bare TiN(100), ordered monolayer of the thiol C11H24OS (R-SH → RS* + ½ H2, R = 11-hydroxyundecyl) / BEEF-vdW on rev-vdW-DF2 geometries (remark: this kind of calculation missed its lab check) / most stable coverage by energy per molecule (among 3.2, 3.74 and 4.48): 4.48 molecules/nm²
bare monoclinic HfO2(-111), ordered monolayer of the carboxylic acid C12H24O3 (R-COOH → RCOO* + H*, R = 11-hydroxyundecyl, H* on a surface anion) / r2SCAN+rVV10 on rev-vdW-DF2 geometries (remark: this kind of calculation missed its lab check) / packing density with the lower energy per molecule (2.29 vs. 4.58): 2.29 molecules/nm²
bare Ru(0001), ordered monolayer of the amine C6H7N (R-NH2 → RNH2*, R = phenyl) / r2SCAN+rVV10 on rev-vdW-DF2 geometries (remark: this kind of calculation missed its lab check; at one density or more, not every molecule is bonded to the surface) / most stable coverage by energy per molecule (among 3.17, 3.97 and 4.54): 3.17 molecules/nm²
Al₂O₃(0001) (α phase, clean surface), ordered monolayer of the carboxylic acid C13H26O2 (R-COOH → RCOO* + H*, R = dodecyl, H* on a surface anion) / optB88-vdW on rev-vdW-DF2 geometries (remark: this kind of calculation missed its lab check) / most stable coverage by energy per molecule (among 2.56, 3.41 and 5.11): 3.41 molecules/nm²
clean (111) facet of Cu₂O, ordered monolayer of the carboxylic acid C12H24O3 (R-COOH → RCOO* + H*, R = 11-hydroxyundecyl, H* on a surface anion) / r2SCAN+rVV10 on rev-vdW-DF2 geometries (remark: this kind of calculation missed its lab check; a non-stoichiometric surface may be more stable; at one density or more, not every molecule is bonded to the surface; at one density or more, protons moved, so the layer isn't quite the equation's product; at one density or more, includes a rearrangement of the surface) / packing density with the lower energy per molecule (3.23 vs. 4.84): 3.23 molecules/nm²
bare (-111) surface of the monoclinic polymorph of ZrO₂, ordered monolayer of the carboxylic acid C13H26O2 (R-COOH → RCOO* + H*, R = dodecyl, H* on a surface anion) / optB88-vdW on rev-vdW-DF2 geometries (remark: this kind of calculation missed its lab check) / packing density with the lower energy per molecule (2.25 vs. 4.51): 2.25 molecules/nm²
adsorbate-free Co(0001) surface, ordered monolayer of the amine C12H27N (R-NH2 → RNH2*, R = dodecyl) / BEEF-vdW on rev-vdW-DF2 geometries (remark: this kind of calculation missed its lab check) / most stable coverage by energy per molecule (among 3.81, 4.76 and 5.44): 4.76 molecules/nm²
adsorbate-free Ag(111) surface, ordered monolayer of the thiol C12H10S (R-SH → RS* + ½ H2, R = biphenyl-4-yl) / rev-vdW-DF2 (remark: this kind of calculation missed its lab check; without the metal adatoms that real thiolates bind) / most stable coverage by energy per molecule (among 3.47, 3.97 and 4.63): 3.47 molecules/nm²
bare Cu(111), ordered monolayer of the alcohol C8H18O (R-OH → RO* + ½ H2, R = octyl) / rev-vdW-DF2 (remark: this kind of calculation missed its lab check) / most stable coverage by energy per molecule (among 3.64, 4.55 and 5.21): 3.64 molecules/nm²
bare W(110), ordered monolayer of the thiol C11H24OS (R-SH → RS* + ½ H2, R = 11-hydroxyundecyl) / rev-vdW-DF2 (remark: this kind of calculation missed its lab check) / most stable coverage by energy per molecule (among 3.54, 4.04 and 4.72): 3.54 molecules/nm²
adsorbate-free Mo(110) surface, ordered monolayer of the phosphonic acid C10H6F17O3P (R-PO(OH)2 → RPO3* + H2, R = 1H,1H,2H,2H-perfluorodecyl) / optB88-vdW on rev-vdW-DF2 geometries (remark: this kind of calculation missed its lab check) / most stable coverage by energy per molecule (among 2.38, 2.86 and 3.58): 3.58 molecules/nm²
adsorbate-free Au(111) surface, ordered monolayer of the thiol C11H24S (R-SH → RS* + ½ H2, R = undecyl) / optB88-vdW on rev-vdW-DF2 geometries (remark: this kind of calculation missed its lab check; without the metal adatoms that real thiolates bind; without the herringbone reconstruction) / most stable coverage by energy per molecule (among 3.92, 4.58 and 5.49): 4.58 molecules/nm²
H/Si(111) (1 ML, on-top sites), ordered monolayer of the alkyne C14H26 (Si-H* + R-C≡CH → Si-CH=CHR*, R = dodecyl) / optB88-vdW on rev-vdW-DF2 geometries (remark: this kind of calculation missed its lab check) / most stable coverage by energy per molecule (among 3.13, 3.91 and 5.21): 3.91 molecules/nm²
adsorbate-free Ir(111) surface, ordered monolayer of the thiol C8H18S (R-SH → RS* + ½ H2, R = octyl) / rev-vdW-DF2 (remark: this kind of calculation missed its lab check) / most stable coverage by energy per molecule (among 3.93, 4.49 and 5.24): 3.93 molecules/nm²
clean (10-10) facet of AlN, ordered monolayer of the thiol C8H18S (R-SH → RS* + H*, R = octyl, H* on a surface anion) / optB88-vdW on rev-vdW-DF2 geometries (remark: this kind of calculation missed its lab check) / most stable coverage by energy per molecule (among 2.59, 3.24 and 4.32): 3.24 molecules/nm²
β-Si₃N₄(0001) with surface densities of 6.0 nm⁻² for OH and 6.0 nm⁻² for NH, ordered monolayer of the silanetriol C8H20O3Si (O-H* + R-Si(OH)3 → O-Si(OH)2R* + H2O, R = octyl) / rev-vdW-DF2 (remark: this kind of calculation missed its lab check; the silanes aren't cross-linked) / packing density with the lower energy per molecule (2 vs. 4): 2.00 molecules/nm²
bare monoclinic WO3(001), ordered monolayer of the phosphonic acid C12H27O3P (R-PO(OH)2 → RPO3H* + H*, R = dodecyl, H* on a surface anion) / r2SCAN+rVV10 on rev-vdW-DF2 geometries (remark: this kind of calculation missed its lab check; at one density or more, protons moved, so the layer isn't quite the equation's product) / packing density with the lower energy per molecule (1.84 vs. 3.69): 1.84 molecules/nm²
bare wurtzite ZnO(10-10), ordered monolayer of the thiol C18H38S (R-SH → RS* + H*, R = octadecyl, H* on a surface anion) / optB88-vdW on rev-vdW-DF2 geometries (remark: this kind of calculation missed its lab check) / most stable coverage by energy per molecule (among 2.98, 3.98 and 4.47): 2.98 molecules/nm²
bare anatase TiO₂(101) slab, ordered monolayer of the thiol C10H5F17S (R-SH → RS* + H*, R = 1H,1H,2H,2H-perfluorodecyl, H* on a surface anion) / BEEF-vdW on rev-vdW-DF2 geometries (remark: this kind of calculation missed its lab check; at one density or more, protons moved, so the layer isn't quite the equation's product) / most stable coverage by energy per molecule (among 2.07, 2.58 and 3.45): 2.58 molecules/nm²